Simulation summary

The reaction O-H* + Mo(PhEt)2 → O-Mo(PhEt)(PhEt·H)* (Mo(PhEt)2 = bis(ethylbenzene)molybdenum) at a full inhibitor layer of acetic acid (bound by AcOH + OH* → C2H3O2* + H2O; 3.4 per nm²), less one molecule per cell, on amorphous SiO₂ surface with an OH density of 4.1 nm⁻² (supercell area of 1.45 nm²) was studied in optB88-vdW//r²SCAN+rVV10 (remark: not checked against measurements; a structure isn't fully relaxed; an unconfirmed saddle; one patch of a glass that a learned potential made; the slab has a lower form), where its activation barrier (from the adsorbed state) equals 1.85 eV.

hcp Ru(101̄0) on both sides of 6.9 C atoms per nm² (layers listed bottom to top, close-packed directions aligned) was studied in RPBE (remark: the same calculation in r2SCAN missed its lab check; an idealized interface), where its work of separation (at the weakest cut) equals 4.21 J/m².

Within HSE06 on r²SCAN geometries, an O atom (neighbours Ga at 1.86 Å (which has 4 O), Ga at 1.91 Å (4 O), In at 2.30 Å (5 O); 3.17 Å from the defect) at an O vacancy (charge +1; the missing O was bonded to 1 In and 2 Zn; nearest metals Zn at 2.1 Å, Zn at 2.2 Å, In at 2.2 Å, Zn at 3.5 Å and In at 5.0 Å) in low-density non-crystalline InGaZnO₄ (mass density 5.24 g/cm³) (remark: not checked against measurements; a learned potential made the glass; this form is never the stable one in HSE06) is found to have an isotropic ¹⁷O hyperfine coupling of -54.0 MHz, a principal ¹⁷O hyperfine value (smallest in size) of -47.3 MHz, a principal ¹⁷O hyperfine value (middle in size) of -47.5 MHz and a principal ¹⁷O hyperfine value (largest in size) of -67.2 MHz.

Interstitial F paired with Pt at a substitutional site in elemental silicon (charge 0, spin 1/2, about Cs symmetry, nucleus: Si with 4 Si at 2.34 to 2.37 Å, 4.02 Å from the atom with the most spin, mean of 2 alike) was studied in HSE06 (remark: sensitive to the k-mesh), where its net spin on the atom (in its Voronoi cell) equals 0.021 electrons, its net s spin on the atom (in its PAW sphere) equals 0.002 electrons and its net p spin on the atom (in its PAW sphere) equals 0.009 electrons.

Within ωB97M-V//r²SCAN+rVV10, EtOH adsorbed on aminated monoclinic HfO2(001), with 3.8 bridging NH2 and 3.8 bridging OH per nm² (non-dissociative adsorption, θ = 0.95 nm⁻²) (remark: not checked against measurements; the surface is metastable, as it has a lower form) is found to have an adsorption energy (negative if bound) of -1.11 eV.

Within harmonic transition-state theory on RPBE//rev-vdW-DF2, the reaction SiI2(CH3)2* → SiI2CH3* + CH3* on Mo(110) (remark: the path may rise further; it probably has a faster way to split; only an estimate, as no saddle converged; further bonds break past the saddle) is found to have a log10 of the forward rate constant in s⁻¹ (200 °C) of 11.2, a log10 of the forward rate constant in s⁻¹ (300 °C) of 11.4, a log10 of the forward rate constant in s⁻¹ (400 °C) of 11.5, a log10 of the backward rate constant in s⁻¹ (300 °C, per site at unit coverages) of 11.4 and a log10 of the reaction probability per collision from the gas (300 °C) of -3.7.